| Formula | Space group | System | Theory | Surface energy [J/m2] |
|---|---|---|---|---|
| CrSi2N4 | P63/mmc | (10-10) surface | r2SCAN+rVV10 | 3.8 |
| Ba2Ga2Se5 | Pbca | (210) surface | r2SCAN+rVV10 | 0.6 |